Calculated properties

Within DFT-r2SCAN, the (1 1 0) facet of InAu2Sb in P4/mmm, No. 123 (5.6 Å thick film) is found to have a workfunction of 4.37 eV.
Within DFT-r2SCAN, P substituting for C (site 2 of 2) in Si4C3Ge in Pmm2 (1 in 12) is found to have a lattice parameter along the a axis of 3.186 angstrom, a cell length b of 6.872 angstrom, a c-axis length of 4.665 angstrom, an average of the 4 shortest interatomic distances from the doping site of 2.240 angstrom and a relative variation of the volume per atom of 3.400 %.
Neutral Cd_Te (next to 4 Cd) in Cd3ZnS2Te2 in P3m1, No. 156 (32 atoms per supercell) was studied in BEEF-vdW, where its calculated widest band gap in the vicinity of the Fermi level equals 0.519 eV and its calculated highest occupied to lowest unoccupied eigenvalue gap equals 0.000 eV.
Neutral V_Zr (site 2 of 3) in Zr5S8 in R-3m, No. 166 (supercell size: 26 atoms, chemical potential limit: Zr-rich) was studied in DFT-r2SCAN, where its defect formation enthalpy ΔHf equals 2.56 eV.